{"formula": "ordered MoS0.5SeTe0.5", "case": "Sb at the Te position in a sheet, 12.5% Sb", "xc": "N12-SX", "remark": "doubtful", "electron affinity [eV]": 4.85}
{"formula": "monoclinic Ni5O8", "sg": "C2/m", "case": "(100) surface plane, 4.5 Å film", "xc": "PBEsol", "remark": "not the ground state", "electron affinity [eV]": 5.37}
{"formula": "InGa5TeSe5", "case": "neutral Ga vacancy (site 4 of 5) in a sheet, 36-atom cell", "xc": "HSE06", "remark": "doubtful", "electron affinity [eV]": 5.44}
{"formula": "hexagonal Fr3As", "sg": "P6_3/mmc", "case": "(0001) surface plane, 5.7 Å film", "xc": "r2SCAN+D3(BJ)+SOC", "electron affinity [eV]": 1.72}
{"formula": "trigonal TlMgCsCl6", "sg": "P312", "case": "(11-20) surface plane, 6.6 Å film", "xc": "LDA", "electron affinity [eV]": 5.30}
{"formula": "trigonal TeP2O6F2", "sg": "P-3", "case": "atomically thin sheet, 1 layer", "xc": "r2SCAN+rVV10", "electron affinity [eV]": 3.01}
{"formula": "orthorhombic CdCa2AsSb", "sg": "Cmc2_1", "case": "(100) surface plane, 4.4 Å film", "xc": "HSEsol", "electron affinity [eV]": 3.12}
{"formula": "hexagonal gadolinium oxide", "case": "(11-20) surface plane, 3.7 Å film", "experiment": "Gd2O3 (Ia-3): electron affinity = 2.5 eV", "xc": "EV93", "electron affinity [eV]": 1.62}
{"formula": "monoclinic AlIn2As3", "sg": "C2", "case": "(100) surface plane, 12.6 Å film", "xc": "PBEsol", "electron affinity [eV]": 4.15}
{"formula": "monoclinic LuHOSe", "sg": "P2_1/m", "case": "(100) surface plane, 15.2 Å film", "xc": "optPBE-vdW", "electron affinity [eV]": 3.04}
{"formula": "tetragonal ordered In0.8Al0.2Sb", "sg": "I-4m2", "case": "(100) surface plane, 6.9 Å film", "xc": "HSE06", "electron affinity [eV]": 4.36}
{"formula": "AlSCl", "case": "atomically thin sheet", "xc": "r2SCAN", "remark": "doubtful", "electron affinity [eV]": 4.14}